Computed values

* IrSnBi in F-43m, cubic: DFT (r2SCAN) mean Bader basin volume (Ir) 24.2 Å³, mean Bader basin volume (Sn) 21.4 Å³, mean Bader basin volume (Bi) 24.2 Å³
* AgAuSbTe3 in P2_1/m, monoclinic: r2SCAN+rVV10 mean Bader basin volume (Ag) 20.1 Å³, mean Bader basin volume (Au) 22.9 Å³, mean Bader basin volume (Sb) 25.1 Å³, mean Bader basin volume (Te) 32.2 Å³
* BaPtGe2 in Cmcm, orthorhombic: DFT (r2SCAN) mean Bader basin volume (Ba) 26.9 Å³, mean Bader basin volume (Pt) 23.9 Å³, mean Bader basin volume (Ge) 21.5 Å³
* Ba2CuIrO6 in I4/mmm, tetragonal: r2SCAN+U mean Bader basin volume (Ba) 21.1 Å³, mean Bader basin volume (Cu) 8.9 Å³, mean Bader basin volume (Ir) 10.3 Å³, mean Bader basin volume (O) 11.9 Å³
* Ni12Pt3Zn in P4/mmm, tetragonal: DFT (r2SCAN) mean Bader basin volume (Ni) 10.5 Å³, mean Bader basin volume (Pt) 16.6 Å³, mean Bader basin volume (Zn) 10.6 Å³
* KBaOsO4 in I4mm, tetragonal: DFT (r2SCAN) mean Bader basin volume (K) 17.1 Å³, mean Bader basin volume (Ba) 23.1 Å³, mean Bader basin volume (Os) 10.6 Å³, mean Bader basin volume (O) 13.1 Å³
* Rb2K3NaI6 in C2/m: r2SCAN+rVV10 mean Bader basin volume (Rb) 29.5 Å³, mean Bader basin volume (K) 23.1 Å³, mean Bader basin volume (Na) 11.4 Å³, mean Bader basin volume (I) 62.8 Å³
* Ba2MnTaS6 in Fm-3m, cubic: DFT (r2SCAN) mean Bader basin volume (Ba) 26.0 Å³, mean Bader basin volume (Mn) 9.8 Å³, mean Bader basin volume (Ta) 11.7 Å³, mean Bader basin volume (S) 25.9 Å³